Within r2SCAN, Na6SrBr8 (space group Fm-3m) is found to have a bulk modulus of 18 GPa.
Within r2SCAN+U, CoSn(PO4)2 (space group P21/m) is found to have a bulk modulus of 51 GPa.
KIrSe2 (space group R-3m) was studied in r2SCAN, where its bulk modulus equals 63 GPa.
Within r2SCAN, LaSnO (space group P4/nmm) is found to have a bulk modulus of 67 GPa.